Computed values

Pb2ZnS3 (I4/mmm) by DFT (PBE) -> ΔH_f -0.5 eV atom⁻¹